formula	case	theory	remark	result
water-phase oxidation of Si-H in the SiGe model cluster Si(GeH$_{3}$)$_{3}$-H by H$_{2}$O$_{2}$ with the F⁻ anion	stepwise oxidation, alternative to the lowest path found, 3 added explicit waters, 1 M preassembled etchant	r²SCAN-D4/SMD//B3LYP-D4	this method missed its lab check	Gibbs free energy of activation ΔG‡ at 25 °C for the greatest climb from the reactants or any previously reached minimum 83.4 kJ/mol
oxidation of the SiGe model compound GeH(SiH$_{3}$)$_{2}$–H at the Ge–H bond with HO$_{2}$⁻ in aqueous solution	3 additional explicit water molecules, 1 M etchant, single-step oxidation	r²SCAN-D4/SMD//B3LYP-D4	this method missed its lab check; ωB97M-V's barriers for Ge and SiGe are far above those from measured etch rates	Gibbs free energy of activation ΔG‡ at 25 °C for the greatest climb from the reactants or any previously reached minimum 78.5 kJ/mol; log10 of the reaction rate per bond in 1/s from the Eyring equation at 25 °C with 1 M etchant -1.0
breaking of the Zr-O bond in a cluster model of ZrO$_{2}$, Zr(OH)$_{3}$-OZr(OH)$_{3}$, on reaction with HF$_{2}$⁻ in the aqueous phase	3 additional explicit waters, etchant concentration 1 mol/L, via initial coordination of the entering group to the metal	r²SCAN-D4/SMD//B3LYP-D4	this method missed its lab check; the metal has fewer neighbors than in many solids, so may react far more easily than its film; the metal may hold too few waters; ωB97M-V's barriers on metals are below measured ones; forms with a further bridge, which can be much lower, were left out	Gibbs free energy of activation ΔG‡ at 25 °C for the greatest climb from the reactants or any previously reached minimum 42.8 kJ/mol; log10 of the reaction rate per bond in 1/s from the Eyring equation at 25 °C with 1 M etchant 5.3
wet-etch reaction in which aqueous F⁻ breaks the Si-Si bond of silicon modeled as a Si(SiH$_{3}$)F$_{2}$-SiH$_{3}$ cluster	without additional explicit water molecules, etchant 1 mol L⁻¹, associative route	ωB97M-V/C-PCM//B3LYP-D4	this method missed its lab check; rough, as its top isn't a saddle; with so few waters the barrier may be far off	Gibbs free energy of activation ΔG‡ at 25 °C for the greatest climb from the reactants or any previously reached minimum 65.7 kJ/mol; log10 of the reaction rate per bond in 1/s from the Eyring equation at 25 °C with 1 M etchant 1.3
aqueous scission of the Si-Si bond in SiH$_{2}$-Si by HF together with H$_{3}$O⁺ on the edge of a 10-atom silicon cage terminated with H, a cluster model of Si (100)	associative route in 1 M pre-associated etchant with 3 extra explicit solvent waters, an alternative to the lowest-lying route located	ωB97M-V/C-PCM//B3LYP-D4	this method missed its lab check	Gibbs free energy of activation ΔG‡ at 25 °C for the greatest climb from the reactants or any previously reached minimum 172.0 kJ/mol
breaking of the Si-N bond in a cluster model of SiCN, SiF$_{3}$-N(CH$_{3}$)$_{2}$, on reaction with HF$_{2}$⁻ in the aqueous phase	3 added explicit waters, c(etchant) = 1 mol/L, along the associative path	PBE0-D3(BJ)/SMD//B3LYP-D4	this method missed its lab check; ωB97M-V's Si-N barriers are far below those from measured etch rates	Gibbs free energy of activation ΔG‡ at 25 °C for the greatest climb from the reactants or any previously reached minimum 56.1 kJ/mol; log10 of the reaction rate per bond in 1/s from the Eyring equation at 25 °C with 1 M etchant 3.0
In–N bond breaking in In(NH$_{2}$)$_{2}$(NH$_{3}$)-NHIn(NH$_{2}$)$_{2}$(NH$_{3}$) (InN model cluster) by H$_{2}$O$_{2}$(aq) with its O–O bond retained	3 additional explicit waters, etchant concentration 1 mol/L, via initial coordination of the entering group to the metal	ωB97M-V/SMD//B3LYP-D4	this method missed its lab check; the metal has fewer neighbors than in many solids, so may react far more easily than its film; the metal may hold too few waters; ωB97M-V's barriers on metals are below measured ones; forms with a further bridge, which can be much lower, were left out	Gibbs free energy of activation ΔG‡ at 25 °C for the greatest climb from the reactants or any previously reached minimum 45.4 kJ/mol; log10 of the reaction rate per bond in 1/s from the Eyring equation at 25 °C with 1 M etchant 4.8
Ge-Ge bond cleavage in GeH(GeH$_{3}$)(OH)-GeH$_{3}$ (a cluster model of germanium) by NH$_{2}$O⁻ in aqueous solution	3 added explicit waters, c(etchant) = 1 mol/L, along the associative path	ωB97M-V/C-PCM//B3LYP-D4	this method missed its lab check; ωB97M-V's barriers for Ge and SiGe are far above those from measured etch rates	Gibbs free energy of activation ΔG‡ at 25 °C for the greatest climb from the reactants or any previously reached minimum 64.8 kJ/mol; log10 of the reaction rate per bond in 1/s from the Eyring equation at 25 °C with 1 M etchant 1.4
Sn-N bond breaking by aqueous HCl etchant on surface-oxidized Sn nitride (surface cluster model SnF$_{3}$-NHSn(OH)$_{3}$)	with 3 extra waters treated explicitly, 1 mol L⁻¹ preassembled etchant, metal first coordinates the incoming group	LC-ωPBE-D3(BJ)/SMD//B3LYP-D4	this method missed its lab check; rough, as its top isn't a saddle; the metal has fewer neighbors than in many solids, so may react far more easily than its film; the metal may hold too few waters; ωB97M-V's barriers on metals are below measured ones; forms with a further bridge, which can be much lower, were left out	Gibbs free energy of activation ΔG‡ at 25 °C for the greatest climb from the reactants or any previously reached minimum 99.4 kJ/mol; log10 of the Eyring rate constant per bond (s⁻¹) at 25 °C and 1 M preassociated etchant -4.6
aqueous reaction in which the HO$_{2}$⁻ anion oxidizes the gallium–arsenic bond of the GaAs model cluster Ga(OH)$_{2}$(H$_{2}$O)-AsH$_{2}$	3 extra explicit H2O, [etchant] = 1 M, multistep oxidation pathway	ωB97M-V/C-PCM//B3LYP-D4	this method missed its lab check; probably too high, as this functional overestimates saddles with a long O-O bond; the metal has fewer neighbors than in many solids, so may react far more easily than its film; the metal may hold too few waters; ωB97M-V's barriers on metals are below measured ones	free energy of activation ΔG$_{act}$ (25 °C, max. rise from reactants or any prior minimum, even off-path) 108.1 kJ/mol
wet-etch scission of the Si-O bond in the silicon oxynitride cluster Si(NH$_{2}$)(OH)$_{2}$-OSiH$_{3}$ by 2 × HF	associative route in 1 M pre-associated etchant with 3 extra explicit solvent waters, an alternative to the lowest-lying route located	r²SCAN-D4/SMD//B3LYP-D4	this method missed its lab check	Gibbs free energy of activation ΔG‡ at 25 °C for the greatest climb from the reactants or any previously reached minimum 40.8 kJ/mol
the aqueous cleavage of the Si-Si bond of SiF2-Si on an edge of a ten-atom cage cut from silicon and capped with H, as on a (100) face (a cluster model of silicon) by acid hydrolysis with H3O⁺	3 further explicit waters, etchant at 1 mol/L, a second alternative to the lowest path found, direct path with no adduct	r²SCAN-D4/SMD//B3LYP-D4	this method missed its lab check; probably too high, as the hydronium must stay beside the bond	Gibbs free energy of activation ΔG‡ at 25 °C for the greatest climb from the reactants or any previously reached minimum 135.5 kJ/mol
Ge-Si bond oxidation by H$_{2}$O$_{2}$ + NH$_{3}$ in water (SiGe, cluster model Ge(SiH$_{3}$)(OH)$_{2}$-SiH$_{3}$)	stepwise oxidation, alternative to the lowest path found, 3 added explicit waters, 1 M preassembled etchant	ωB97M-V/C-PCM//B3LYP-D4	this method missed its lab check; ωB97M-V's barriers for Ge and SiGe are far above those from measured etch rates	Gibbs free energy of activation ΔG‡ at 25 °C for the greatest climb from the reactants or any previously reached minimum 52.5 kJ/mol
aqueous reaction in which the HO$_{2}$⁻ anion oxidizes the germanium–silicon bond of the SiGe model cluster GeH$_{2}$(SiH$_{3}$)-SiH$_{3}$	4 extra explicit H2O, [etchant] = 1 M, multistep oxidation pathway	LC-ωPBE-D3(BJ)/SMD//B3LYP-D4	this method missed its lab check; ωB97M-V's barriers for Ge and SiGe are far above those from measured etch rates	Gibbs free energy of activation ΔG‡ at 25 °C for the greatest climb from the reactants or any previously reached minimum 74.1 kJ/mol; log10 of the reaction rate per bond in 1/s from the Eyring equation at 25 °C with 1 M etchant -0.2
oxidation of the Si–H bond in the silicon cluster model Si(SiH$_{3}$)$_{3}$–H by aqueous H$_{2}$O$_{2}$	4 extra explicit H2O, [etchant] = 1 M, multistep oxidation pathway	LC-ωPBE-D3(BJ)/SMD//B3LYP-D4	this method missed its lab check	Gibbs free energy of activation ΔG‡ at 25 °C for the greatest climb from the reactants or any previously reached minimum 165.7 kJ/mol; log10 of the reaction rate per bond in 1/s from the Eyring equation at 25 °C with 1 M etchant -16.2
Ga–As bond cleavage in Ga(OH)$_{2}$(H$_{2}$O)-AsH$_{2}$ (a cluster model of GaAs) by HF in aqueous solution	6 additional explicit waters, etchant concentration 1 mol/L, via initial coordination of the entering group to the metal	PBE0-D3(BJ)/SMD//B3LYP-D4	this method missed its lab check; the metal has fewer neighbors than in many solids, so may react far more easily than its film; the metal may hold too few waters; ωB97M-V's barriers on metals are below measured ones	Gibbs free energy of activation ΔG‡ at 25 °C for the greatest climb from the reactants or any previously reached minimum 68.3 kJ/mol; log10 of the reaction rate per bond in 1/s from the Eyring equation at 25 °C with 1 M etchant 0.8
neutral Si–Ge bond hydrolysis in SiH$_{2}$(GeH$_{3}$)–GeH$_{3}$ (SiGe cluster model) in water	1 further explicit water, in pure water, an alternative to the lowest path found, direct path with no adduct	DLPNO-CCSD(T)/CBS//B3LYP-D4 plus ωB97M-V/SMD solvation	this method missed its lab check; ωB97M-V's barriers for Ge and SiGe are far above those from measured etch rates	Gibbs free energy of activation ΔG‡ at 25 °C for the greatest climb from the reactants or any previously reached minimum 161.3 kJ/mol
Ge-Ge bond cleavage in Ge(GeH$_{3}$)(OH)F-GeH$_{3}$ (a cluster model of germanium) by OH⁻ in aqueous solution	3 added explicit waters, c(etchant) = 1 mol/L, along the associative path	LC-ωPBE-D3(BJ)/SMD//B3LYP-D4	this method missed its lab check; ωB97M-V's barriers for Ge and SiGe are far above those from measured etch rates	Gibbs free energy of activation ΔG‡ at 25 °C for the greatest climb from the reactants or any previously reached minimum 85.1 kJ/mol; log10 of the reaction rate per bond in 1/s from the Eyring equation at 25 °C with 1 M etchant -2.1
Si-C bond-breaking step in wet etching of low-k SiCOH (modeled by the Si(OH)$_{3}$-CH$_{3}$ cluster) by HF in water	4 additional explicit waters, etchant concentration 1 mol/L, associative mechanism, alternative to the lowest-energy path located	DLPNO-CCSD(T)/CBS//B3LYP-D4 plus ωB97M-V/SMD solvation	this method missed its lab check	Gibbs free energy of activation ΔG‡ at 25 °C for the greatest climb from the reactants or any previously reached minimum 177.2 kJ/mol
wet-etch scission of the Si-N bond in the silicon oxynitride cluster Si(OSiH$_{3}$)$_{3}$-NHSiH$_{3}$ by 2 × HF	with 3 extra water molecules treated explicitly, 1 mol L⁻¹ preassembled etchant, via an associative pathway	LC-ωPBE-D3(BJ)/SMD//B3LYP-D4	this method missed its lab check; ωB97M-V's Si-N barriers are far below those from measured etch rates	Gibbs free energy of activation ΔG‡ at 25 °C for the greatest climb from the reactants or any previously reached minimum 49.0 kJ/mol; log10 of the Eyring rate constant per bond (s⁻¹) at 25 °C and 1 M preassociated etchant 4.2
Si-C bond cleavage of the SiF$_{3}$-CH$_{2}$NH$_{2}$ cluster by the OH⁻ anion in aqueous solution (pristine or plasma-exposed low-k film model)	3 additional explicit waters, etchant concentration 1 mol/L, associative mechanism, alternative to the lowest-energy path located	ωB97M-V/C-PCM//B3LYP-D4	this method missed its lab check	Gibbs free energy of activation ΔG‡ at 25 °C for the greatest climb from the reactants or any previously reached minimum 135.4 kJ/mol
aqueous cleavage of the Si-Sb bond of SiH2(OH)-SbH2 (a cluster model of antimony-doped silicon) by F⁻ with NH4⁺	with 3 extra water molecules treated explicitly, 1 mol L⁻¹ preassembled etchant, via an associative pathway	ωB97M-V/SMD//B3LYP-D4	this method missed its lab check; the vibrations don't confirm a saddle	Gibbs free energy of activation ΔG‡ at 25 °C for the greatest climb from the reactants or any previously reached minimum 40.2 kJ/mol; log10 of the Eyring rate constant per bond (s⁻¹) at 25 °C and 1 M preassociated etchant 5.8
aqueous-phase scission of the silicon–nitrogen bond in SiF$_{3}$-NHCH$_{3}$ (a molecular model for SiCN) by the F⁻ ion	3 added explicit waters, c(etchant) = 1 mol/L, along the associative path	DLPNO-CCSD(T)/CBS//B3LYP-D4 plus ωB97M-V/SMD solvation	this method missed its lab check; ωB97M-V's Si-N barriers are far below those from measured etch rates	Gibbs free energy of activation ΔG‡ at 25 °C for the greatest climb from the reactants or any previously reached minimum 46.3 kJ/mol; log10 of the reaction rate per bond in 1/s from the Eyring equation at 25 °C with 1 M etchant 4.7
aqueous hydrolysis of the silicon model compound Si(SiH$_{3}$)(OH)$_{2}$-SiH$_{3}$ at the Si-Si bond	associative pathway in pure water, 6 extra explicit H2O	PBE0-D3(BJ)/SMD//B3LYP-D4	this method missed its lab check	Gibbs free energy of activation ΔG‡ at 25 °C for the greatest climb from the reactants or any previously reached minimum 75.6 kJ/mol; log10 of the reaction rate per bond in 1/s from the Eyring equation for pure water at 25 °C -0.5
HF/H$_{3}$O⁺ attack on the Si-O bond of Si(C(CH$_{3}$)$_{3}$)(OH)$_{2}$-OSiH$_{3}$ in water (cluster model of a low-k dielectric or a silane monolayer)	with 3 extra water molecules treated explicitly, 1 mol L⁻¹ preassembled etchant, via an associative pathway	PBE0-D3(BJ)/SMD//B3LYP-D4	this method missed its lab check	Gibbs free energy of activation ΔG‡ at 25 °C for the greatest climb from the reactants or any previously reached minimum 79.0 kJ/mol; log10 of the Eyring rate constant per bond (s⁻¹) at 25 °C and 1 M preassociated etchant -1.1
Si–N bond cleavage by aqueous OH⁻ in the silicon nitride cluster model Si(NH$_{2}$)$_{2}$(OH)-NHSiH$_{3}$	2 additional explicit waters, etchant concentration 1 mol/L, associative mechanism, alternative to the lowest-energy path located	PBE0-D3(BJ)/SMD//B3LYP-D4	this method missed its lab check; ωB97M-V's Si-N barriers are far below those from measured etch rates	Gibbs free energy of activation ΔG‡ at 25 °C for the greatest climb from the reactants or any previously reached minimum 67.7 kJ/mol
wet-etch reaction in which aqueous F⁻ breaks the Si-Si bond of silicon modeled as a SiH$_{2}$(SiH$_{3}$)-SiH$_{3}$ cluster	without additional explicit water molecules, etchant 1 mol L⁻¹, associative route	ωB97M-V/SMD//B3LYP-D4	this method missed its lab check; rough, as its top isn't a saddle; with so few waters the barrier may be far off	Gibbs free energy of activation ΔG‡ at 25 °C for the greatest climb from the reactants or any previously reached minimum 51.1 kJ/mol; log10 of the reaction rate per bond in 1/s from the Eyring equation at 25 °C with 1 M etchant 3.8; common logarithm of the per-bond second-order rate constant k$_{2}$ in L mol⁻¹ s⁻¹ (Eyring theory, 25 °C, infinite dilution) 8.5
aqueous cleavage of the Si-O bond of SiF3-OAl(OH)3⁻ (a cluster model of a silicate of Al) by F⁻	3 added explicit waters, c(etchant) = 1 mol/L, along the associative path	ωB97M-V/SMD//B3LYP-D4	this method missed its lab check; continuum solvation is poor at so high a charge; the metal has fewer neighbors than in many solids, so may react far more easily than its film; the metal may hold too few waters; forms with a further bridge, which can be much lower, were left out	Gibbs free energy of activation ΔG‡ at 25 °C for the greatest climb from the reactants or any previously reached minimum 48.3 kJ/mol; log10 of the reaction rate per bond in 1/s from the Eyring equation at 25 °C with 1 M etchant 4.3
H$_{3}$PO$_{4}$-facilitated water attack on cluster-modeled SiGe (SiH(OH)$_{2}$-GeH$_{3}$) with Si-Ge bond rupture in an aqueous medium	3 added explicit waters, c(etchant) = 1 mol/L, along the associative path	ωB97M-V/SMD//B3LYP-D4	this method missed its lab check; ωB97M-V's barriers for Ge and SiGe are far above those from measured etch rates	Gibbs free energy of activation ΔG‡ at 25 °C for the greatest climb from the reactants or any previously reached minimum 87.2 kJ/mol; log10 of the reaction rate per bond in 1/s from the Eyring equation at 25 °C with 1 M etchant -2.5; common logarithm of the per-bond second-order rate constant k$_{2}$ in L mol⁻¹ s⁻¹ (Eyring theory, 25 °C, infinite dilution) -2.5
scission by HF(aq) with HCl(aq) of the Si–N bond in the Si(NH$_{2}$)$_{2}$(OH)-N(SiH$_{3}$)$_{2}$ cluster model of SiN_x	associative route in 1 M pre-associated etchant with 3 extra explicit solvent waters, an alternative to the lowest-lying route located	PBE0-D3(BJ)/SMD//B3LYP-D4	this method missed its lab check; ωB97M-V's Si-N barriers are far below those from measured etch rates	Gibbs free energy of activation ΔG‡ at 25 °C for the greatest climb from the reactants or any previously reached minimum 53.5 kJ/mol
the aqueous cleavage of the Ge-Ge bond of GeH(OH)2-GeH3 (a cluster model of germanium) by F⁻ with NH4⁺	3 further explicit waters, etchant at 1 mol/L, its parts already together, direct path with no adduct	PBE0-D3(BJ)/SMD//B3LYP-D4	this method missed its lab check; ωB97M-V's barriers for Ge and SiGe are far above those from measured etch rates	Gibbs free energy of activation ΔG‡ at 25 °C for the greatest climb from the reactants or any previously reached minimum 119.2 kJ/mol; log10 of the Eyring rate constant per bond (s⁻¹) at 25 °C and 1 M preassociated etchant -8.1
H$_{2}$O$_{2}$ oxidation of the Si-H bond in Si(NH$_{2}$)$_{3}$-H, a cluster model of hydrogen-rich nitride or polysilazane, in water	microsolvated by 3 additional H2O, etchant at 1 M, multistep oxidative route, not the lowest identified	ωB97M-V/SMD//B3LYP-D4	this method missed its lab check; the vibrations don't confirm a saddle; probably too high, as this functional overestimates saddles with a long O-O bond	Gibbs free energy of activation ΔG‡ at 25 °C for the greatest climb from the reactants or any previously reached minimum 99.5 kJ/mol